## La4O5 [No. 87]
DFT (PBEsol) results
mass per unit volume: 6.55 g cm⁻³
decomposition energy ΔEd (compound minus competing phases): 204 meV/atom
D(EF): 0.37 per eV per atom

## BeCr3SiB4 (110) surface [No. 44]
DFT (r2SCAN) results
surface energy γ: 2.11 J m⁻²

## manganese dioxide (110) surface [No. 60]
DFT (r2SCAN) results
valence band maximum below the vacuum level: 7.02 eV

## Bi3Ni4 (100) surface [No. 63], non-spin-polarized
r2SCAN+rVV10 results
WF: 4.33 eV

## Ni2ZnO4 [No. 141]
r2SCAN+U results
remark: the magnetic order is undecided
largest atom-resolved magnetic moment: 0.99 μB
Js: 0.34 T
energetic preference for ferromagnetism over the lowest-lying alternative ordering: 2 meV per magnetic atom

## HfSr2Te4 [No. 55]
r2SCAN+rVV10 results
formation energy from the elements: -1.50 eV atom⁻¹

## Ga5ZnTa2 [No. 115], spin-orbit: if heavy
the Boltzmann equation for a metal (r2SCAN, scaled by Ziman's formula, with PBEsol's spin-orbit correction) results
Ziman resistivity ρe-ph at T = 77 K (r²SCAN plus SOC correction, if any): 2.69 μΩ-cm

## rock salt cesium hydride
r2SCAN with independent particles and HSE06's gap results
Abbe number (νd): 14.0
difference in optical absorption threshold between polarizations: 0.00 eV
high-frequency dielectric constant ε∞ in the independent-particle approximation: 2.81
theoretical maximum solar cell efficiency for a film 500 nm thick: 2.4 %
α at λ = 589 nm: 0.00 per μm

## RhSm2Sr5 [No. 166]
DFT (r2SCAN) results
average interband ε2 from 800 to 2500 nm: 27.3
⟨σ_abs⟩/V over the 700–1350 nm band for a small sphere in H₂O: 8.7 μm² per μm³
⟨σ_abs⟩/V over the 400–700 nm band for a small sphere in H₂O: 38.2 μm² per μm³

## tetragonal FeMnAs [No. 129]
DFT (r2SCAN) results
bulk modulus B: 97 GPa

## W2Nb3Ti3O16 [No. 12]
optB86b-vdW results
formation energy from the elements: -2.70 eV atom⁻¹

## WTa9 [No. 83], spin-orbit: if heavy
Eliashberg theory (on r2SCAN's linear response, with PBEsol's spin-orbit correction) results
ξ0 (clean limit, r2SCAN + any SOC correction): 59 nm
superconducting gap variation across the Fermi surface (r2SCAN, SOC-corrected where applicable): 29 %
r2SCAN λ⟨ω²⟩ with spin-orbit correction where applied: 177 meV²

## Tl6TeO12 [R-3]
r2SCANh results
magnetic moment: 0.00 μ_B/atom

## NbTiS2 [No. 44]
DFT (PBEsol) results
G-modulus: 116 GPa
Young modulus: 286 GPa

## tetragonal VPbO3, temperature: 300, mass of: Pb, mass: 40.0
Boltzmann equation in r2SCAN+U, with Pb's mass set to 40 results
remark: without scattering by spins
Tr(κph)/3 at T = 300 K from the phonon Boltzmann equation at the r2SCAN+U level, with one atomic species assigned a different mass: 14.00 W/mK
κL along the highest-κL direction with one element's mass modified (BTE, r²SCAN+U, 300 K): 16.81 W/mK
lowest directional κL at 300 K (r2SCAN+U, phonon BTE, one element's mass altered): 8.37 W/mK
max/min anisotropy of κ_lat at 300 K from the r2SCAN+U phonon BTE with mass substitution on one element: 2.01
isotopically pure κ_lat at 300 K (orientational average, phonon BTE, r²SCAN+U, mass substitution on one element): 14.01 W/mK
κ_lat(300 K) along the a axis from the BTE with r2SCAN+U force constants and mass substitution on one element: 16.81 W/mK

## tungsten digermanide [No. 139]
DFT (r2SCAN) results
formation energy from the elements: 0.13 eV atom⁻¹

## Zn2SiO4 [Fddd]
DFT (r2SCAN) results
calculated Eg (direct): 3.39 eV
measured: Zn2SiO4 (willemite, R-3): band gap 5.4 eV

## SnCo3Ge2 [No. 189]
DFT (r2SCAN) results
formation energy from the elements: 0.01 eV atom⁻¹

## V2Li2SeS3 [No. 26]
r2SCAN+rVV10 results
mass per unit volume: 3.93 g cm⁻³
decomposition energy ΔEd (compound minus competing phases): 41 meV/atom
cohesive energy: 4.42 eV atom⁻¹

## SnGe2Te3 [No. 8]
r2SCAN+rVV10 results
largest principal value of the r2SCAN BTE lattice thermal conductivity tensor at 300 K: 2.49 W/mK

## Ti2AsS [No. 187]
DFT (r2SCAN) results
bulk modulus B: 131 GPa

## Cu2N4H12SO4 [No. 122]
r2SCAN, with a whole hole results
X-ray absorption cross section at the first maximum of the oxygen K edge in the full-core-hole approximation: 2.289 Mb
position of the lowest-energy peak in the oxygen K-edge X-ray absorption spectrum calculated with a full 1s core hole: 536.3 eV
first-inflection energy of the oxygen K absorption edge with a full 1s core hole: 534.7 eV
energy of the strongest O K-edge peak (full core hole): 536.3 eV

## Co2FeMn [No. 225]
DFT (r2SCAN) results
largest atom-resolved magnetic moment: 3.14 μB
Js: 2.31 T
unsigned degree of spin polarisation at EF: 28 %
energetic preference for ferromagnetism over the lowest-lying alternative ordering: 258 meV per magnetic atom

## SrLaAlTiO6 [F-43m]
DFT (r2SCAN) results
formation energy from the elements: -3.52 eV atom⁻¹